crystal	symmetry	case	functional	remark	energy of substitution [eV]
La4BiSb	I4mm	substitutional Sn on the Sb site (SnSb), substituted fraction x = 1/5	PET-MAD-S 1.6 (machine-learned potential)	-	0.84
Cd2HgS3	Imm2	substitutional Al on the Cd site (AlCd), -0.75% (001) epitaxial strain, dopant fraction 1/10	LDA	-	-0.80
CdZn5S3Te3	P3m1	substitutional As on the Te site (AsTe) (next to 1 Cd and 3 Zn), substituted fraction x = 1/9	LDA	-	0.46
zirconium sulfocarbide MAX phase	P63/mmc	substitutional Cl on the C site (ClC), substituted fraction x = 1/8	MACE-MPA-0 (machine-learned potential)	-	1.57
Pb2SnS3	P21/m	Al substituting for Pb (site 2 of 2), 1 in 8	PET-OMAD-S (machine-learned potential)	-	-0.50
GeSb2Se4	R3m	substitutional Cl on the Se site (ClSe) (next to 3 Sb), substituted fraction x = 1/16	rev-vdW-DF2	-	-0.09
beta-trisilicon tetranitride	P63/m	substitutional C on the N site (CN) (site 1 of 2), substituted fraction x = 1/16	PBE+D3(BJ)	doubtful: it includes the strain energy of another functional's geometry	3.81
InGa2N3	P3m1	Ge substituting for Ga (site 3 of 4), 1 in 12	PBEsol	doubtful	1.33
TaNb2AsP2	Cm	substitutional Si on the P site (SiP) (site 3 of 4), substituted fraction x = 1/12	LDA	doubtful: it includes the strain energy of another functional's geometry	1.51
t-platinum dibismuthide	-	substitutional In on the Bi site (InBi) (site 2 of 3), substituted fraction x = 1/18	SevenNet-0 (machine-learned potential)	-	-0.22
B3N2P	R32	substitutional C on the N site (CN) (site 2 of 2), substituted fraction x = 1/12	SevenNet-l3i5+D3(BJ) (machine-learned potential)	-	2.50
Ge7Si5	P1	substitutional As on the Ge site (AsGe) (next to 3 Ge and 1 Si), substituted fraction x = 1/21	PBEsol	-	0.59
Bi2Sb2Se3Te3	-	Cl substituting for Te (site 2 of 3) in a sheet, 1 in 6	PBEsol	-	-0.47
diiron arsenide	P4/nmm	substitutional Pt on the Fe site (PtFe) (12-fold site), substituted fraction x = 1/16	SevenNet-0 (machine-learned potential)	-	0.36
InGaAl2O6	R3	substitutional Sn on the Al site (SnAl) (site 2 of 2), substituted fraction x = 1/8	PBE	doubtful: it includes the strain energy of another functional's geometry	5.29
PtNiSi2	Pmn21	Al substituting for Ni, 1 in 8	PBE	-	1.64
SiGe	P1	substitutional Al on the Si site (AlSi) (site 6 of 6), substituted fraction x = 1/24	r2SCAN	doubtful	0.35
Al2TeSe	-	substitutional Sn on the Al site (SnAl) (next to 1 Al and 3 Te) in a sheet, substituted fraction x = 1/18	PET-OMat-S (machine-learned potential)	-	0.64
Li2SnWO6	R3	substitutional Hg on the Li site (HgLi) (site 1 of 2), substituted fraction x = 1/8	LDA	doubtful: it includes the strain energy of another functional's geometry	5.33
InGaSeTe	P3m1	substitutional I on the Te site (ITe) (next to 3 Ga), substituted fraction x = 1/8	LDA	doubtful: it includes the strain energy of another functional's geometry	0.28
ZrPCl	P3m1	substitutional Se on the Cl site (SeCl), +2.4% (0001) epitaxial strain, dopant fraction 1/9	r2SCAN	doubtful: it includes the strain energy of another functional's geometry	1.85
SrAg4SbBi	R3m	Cd substituting for Ag (next to 9 Ag, 1 Bi, 3 Sb and 1 Sr), 1 in 16	LDA	doubtful: it includes the strain energy of another functional's geometry	0.14
GST-124	R-3m	substitutional Si on the Sb site (SiSb), substituted fraction x = 1/8	PBE	doubtful: it includes the strain energy of another functional's geometry	0.50
InGaO3	P63/mmc	substitutional Sn on the Ga site (SnGa), substituted fraction x = 1/6	PET-MAD-S 1.6+D3(BJ) (machine-learned potential)	-	1.36